Computed values

formula & case & theory & remark & O 1s XPS peak position on a binding-energy scale zeroed at the adsorbate-free surface's vacuum level and calibrated with one measured line [eV] & O 1s binding energy shift relative to the substrate peak [eV] \\
\hline
dried a-SiO₂ with strained, exposed Si atoms and 1.4 free OH groups per nm² & surface O atom (bonded to Si, and to Mg of the adsorbate; 0.8 Å below the adsorbate-free surface's top heavy atom) beside reacted MgCp2 (split into C5H5Mg (on O) and C5H5 (on Si)), surface concentration Γ = 0.69 nm⁻² & PBEsol ΔSCF on r²SCAN+rVV10 geometries & its lab check passed, but had no case like this; one small patch, and a learned potential made the glass; the surface is metastable, as it has a lower form; other products may be lower & 536.29 & -1.89 \\